Calculated properties

| compound | space group | system | theory | work function [eV] |
|---|---|---|---|---|
| titanium(II) sulfide (TiS) | P6_3/mmc | (10-10) surface, 8.5 Å thick | DFT-PBE | 3.88 |
| ThCr2Si2-type LaCo2P2 | - | (101) surface, 3.5 Å thick | DFT-PBEsol | 4.54 |
| TaInS2 | P-6m2 | (11-20) surface, 5.0 Å thick | DFT-PBEsol | 4.10 |
| Li2AuGa | F-43m | (110) surface, 10.9 Å thick | DFT (r2SCAN) | 3.88 |